## wurtzite GaN (space group P63mc), vacancy of Ga next to interstitial H, charge -1, spin 1/2, about C1 symmetry, nucleus: Ga with 4 N at 1.93 to 1.95 Å, 1.93 Å from the atom with the most spin
PBEsol on HSE06 geometries results
quadrupole coupling eQVzz/h of ⁶⁹Ga: 10.6 MHz
net spin on the atom (in its Voronoi cell): -0.001 electrons

## gaseous GaCl(OH)⁻, singlet, anion of: chloro(hydroxo)gallium
ωB97X-D3(BJ) results
Ga-Cl distance: 2.447 Å
Ga-O distance: 1.880 Å
Cl-Ga-O angle: 93 degrees

## bond-breaking step CH2C(O)CHC(CH2)O* → CH2C(O)CHC(CH)O* + hydrogen adatom on rhodium (111) with a preadsorbed CO density of 6.0 nm⁻², periodic surface cell of 1.01 square nanometres
harmonic transition-state theory on r2SCAN+rVV10//rev-vdW-DF2 results
remark: the same calculation in rev-vdW-DF2 missed its lab check on clean surfaces' barriers; the slab's lower magnetic state isn't used
log10 of the forward rate constant in s⁻¹ (200 °C): 1.8
log10 of the forward rate constant in s⁻¹ (300 °C): 3.8
log10 of the forward rate constant in s⁻¹ (400 °C): 5.2
log10 of the backward rate constant in s⁻¹ (300 °C, per site at unit coverages): 8.1

## hydroxylated m-ZrO2(-111) surface (4.5 bridging OH/nm²), reaction O-H* + Zr(NMe2)4 → O-Zr(NMe2)3* + HNMe2 (Zr(NMe2)4 = tetrakis(dimethylamido)zirconium) at a full inhibitor layer of acetic acid (bound by AcOH + OH* → C2H3O2* + H2O; 4.5 per nm²), less one molecule per cell,, 1.33 nm² periodic slab model
HSE06-D3(BJ)//r2SCAN+rVV10 results
remark: not checked against measurements
reaction energy (from the separated reactants to the adsorbed products): -1.65 eV
reaction energy (from the separated reactants to the separated products): -2.09 eV

## low-density a-InGaZnO4 model with ρ = 4.75 g·cm⁻³, O atom (bonded to 3 Ga; 3.65 Å from the defect) at interstitial H (charge +1; as a hydroxyl; nearest metals Zn at 2.6 Å, In at 2.6 Å, In at 2.7 Å, Ga at 3.3 Å and Ga at 3.6 Å)
HSE06 on r2SCAN geometries results
remark: such values missed their lab check; a learned potential made the glass; includes a lasting rearrangement of the glass
quadrupole coupling C_Q of ¹⁷O: 5.28 MHz

## the gas-phase reaction SiH4 → SiH2 + H2
transition-state theory on CCSD(T)//PBE0-D3(BJ) results
remark: not checked against measurements
log10 of the high-pressure rate constant in s⁻¹ (200 °C): -12.2
log10 of the high-pressure rate constant in s⁻¹ (300 °C): -7.6
log10 of the high-pressure rate constant in s⁻¹ (400 °C): -4.3

## Hf0.5Zr0.5O2 (Pca2₁) doped with Si at 6.25% of the cation sublattice, (111) film, equibiaxial strain -2%, one SQS realization, cell contents Hf15Zr15Si2O64
HSE06 on r2SCAN+rVV10 geometries results
remark: not checked against measurements
calculated band gap (counting any defect levels): 5.7 eV

## hcp Ru (space group P63/mmc), Mn migration by the vacancy mechanism, path: the lowest for long-range travel, on Ru's site, paired with a vacancy of Ru
r2SCAN results
remark: a rival form or path lies close; the same calculation in PBEsol missed its lab check
migration volume (positive if pressure raises the barrier): 1.6 Å³
slope of the migration barrier with tensile biaxial strain in the (001) plane: -75 meV/%
slope of the migration barrier with tensile strain under uniaxial stress along [100] (minimum over orientations): -56 meV/%
slope of the migration barrier with tensile strain under uniaxial stress along [100] (maximum over orientations): 24 meV/%

## 4H-silicon carbide, C–Ge complex (CSi–GeSi), 4H polytype, charge 0, Cs symmetry, local vibrational mode: the 2nd highest of 4, mainly a stretch of C-C, in a phonon gap
PBEsol at r2SCAN's lattice results
remark: its lab check passed, but had no case like this
harmonic wavenumber: 699 cm-1

## IrAl (space group Pm-3m), Ir vacancy at an APB lying on the (110) plane, fault vector 1/2[1-11], slid laterally off the ideal configuration
r2SCAN results
remark: not checked against measurements; the reference site may not be converged
segregation energy (on the site nearest the fault plane, negative if bound): 0.525 eV

## N adsorbed on Mo(110), least strongly bound atom of the N adlayer (10.7 nm⁻², 6 per cell), lowest-energy site, other adatoms remaining on the surface
rev-vdW-DF2 results
vibrational frequency of N in the fixed host (lowest of three modes): 324 cm⁻¹
vibrational frequency of N in the fixed host (middle of three modes): 533 cm⁻¹
vibrational frequency of N in the fixed host (highest of three modes): 870 cm⁻¹

## reaction Ir(Cp)* → Ir* + (Cp)* on Ir(111)
optB88-vdW//rev-vdW-DF2 results
remark: the same calculation in rev-vdW-DF2 missed its lab check; DFT didn't follow the whole path
activation barrier from the adsorbed reactant: 1.24 eV

## adlayer of iPr-amd on Cu(111), 1.41 nm² cell, iPr-amd: N,N'-diisopropylacetamidinate
rev-vdW-DF2 results
work function (0.7 per nm²): 4.15 eV
mean Bader charge per adsorbate (0.7 per nm²): -0.44 e
work function (1.4 per nm²): 3.68 eV
mean Bader charge per adsorbate (1.4 per nm²): -0.48 e
work function (2.1 per nm²): 3.30 eV
mean Bader charge per adsorbate (2.1 per nm²): -0.51 e

## gas-phase ion-pair formation e⁻ + Te(tBu)F → TeF⁻ + tBu⁺ + e⁻
ωB97M-V//ωB97X-D3(BJ) results
remark: not checked against measurements
thermochemical threshold energy at 0 K: 6.59 eV

## AlN(0001) surface terminated by NH2 on three quarters of the top Al and by NH3 on the remaining quarter, MoOF4 adsorbed, 1.00 nm² periodic slab model
HSE06-D3(BJ)//r2SCAN+rVV10 results
remark: not checked against measurements; includes a surface proton's move; the polar slab has an unscreened field
molecular adsorption energy (negative if bound): -1.15 eV

## adlayer of cod on Si-terminated PtSi(011) (axes b < a < c), 1.58 nm² cell, cod: 1,5-cyclooctadiene
rev-vdW-DF2 results
remark: not checked against measurements
mean adsorption energy per adsorbate (negative if bound) (0.6 per nm²): -1.93 eV
mean adsorption energy per adsorbate (negative if bound) (1.9 per nm²): -1.98 eV
mean adsorption energy per adsorbate (negative if bound) (2.5 per nm²): -2.02 eV
mean adsorption energy per adsorbate (negative if bound) (3.2 per nm²): -1.60 eV

## clean m-HfO2(-111), etch step *HfBr + HBr(g) → *HfBr-Br + H (on 1 O) (HBr splitting its H-Br bond; once the site has reacted with 1 HBr), in-plane supercell area: 1.31 nm2
ωB97M-V//r2SCAN+rVV10 results
remark: not checked against measurements; other bonds change too; the product isn't quite the equation's
reaction energy (from the separated reactants to the product): -1.08 eV

## dissociation of adsorbed SiHF3 into adsorbed SiF3 and an adsorbed H atom on Si-terminated IrSi(011) (axes b < a < c)
RPBE//rev-vdW-DF2 results
remark: the reactant is unbound in this method, so this means little
activation barrier from the adsorbed reactant: 0.28 eV

## a-In–Ga–Zn–O with cation ratio In:Ga:Zn = 2:1:1, O atom (bonded to 2 Ga and 2 Zn; 2.71 Å from the defect) at an O vacancy holding one H (charge -1; as H on metal; the missing O was bonded to 1 In and 2 Ga; nearest metals Ga at 1.9 Å, In at 2.0 Å, Ga at 2.7 Å, Zn at 3.1 Å and Zn at 3.3 Å)
LAK on r2SCAN geometries results
remark: such values missed their lab check; a learned potential made the glass; it may ionize in a larger cell; metals trap two of the electrons, and in HSE06 such forms are almost never as stable as charge +1
quadrupole coupling C_Q of ¹⁷O: -3.47 MHz

## one H atom captured in an O vacancy in a-InGaZnO_x (In:Ga:Zn = 2:1:3), EF at the conduction band edge, referenced to half the total energies of O2 and H2
r2SCAN results
remark: a learned potential made the glass; not checked against measurements; some of its traps are shallow in r2SCAN, and may ionise in a larger cell
standard deviation over sites of the formation energy (charge -1): 0.56 eV

## diamond cubic Si (space group Fd-3m), interstitial Ta, charge 0, spin 1/2, about C3v symmetry, nucleus: Ta with 10 Si at 2.45 to 2.81 Å, part of the defect and with the most spin
PBEsol on HSE06 geometries results
remark: transition-metal guests' couplings missed their lab check; sensitive to the k-mesh; rough, as it's sensitive to the k-mesh; the orbital term is left out, and may be large; the isotropic part lacks core polarization
axial ¹⁸¹Ta hyperfine coupling b (A∥ = a + 2b): 11.9 MHz

## electron-impact ion-pair formation from gas-phase Rh(OAc) giving Rh⁺ + OAc⁻
ωB97M-V//ωB97X-D3(BJ) results
remark: not checked against measurements; an atom's spin-orbit lowering may be too small
thermochemical threshold energy at 0 K: 7.73 eV

## the reaction SiF3CH3* → SiF2CH3* + F* on Si-terminated Mo3Si(110)
harmonic transition-state theory on RPBE//rev-vdW-DF2 results
log10 of the backward rate constant in s⁻¹ (300 °C, per site at unit coverages): 3.3
log10 of the reaction probability per collision from the gas (300 °C): -15.0

## the aqueous conversion of [BiCl(H2O)7]²⁺ (dodecahedral, singlet) to [BiCl(H2O)5]²⁺ (pentagonal pyramidal, singlet), balanced by liquid water
ωB97M-V/SMD//B3LYP-D4 with no outer waters results
remark: not checked against measurements
standard Gibbs energy change at 25 °C: 9.3 kJ/mol